the sodium plutonium bromide Na<sub>2</sub>PuBr<sub>6</sub> (space group Pnnm) was studied in r2SCAN+rVV10, where its average electron effective mass equals 27.00 m0.

CaCuF4 (space group Cmc21) was studied in DFT (r2SCAN), where its average electron effective mass equals 19.00 m0.

Ba3Al2N4 (space group C2/c) was studied in DFT (r2SCAN), where its average electron effective mass equals 1.00 m0.

Within r2SCAN+rVV10, SiCH₂Cl₃ (space group P2₁/c) is found to have an average electron effective mass of 0.63 m0.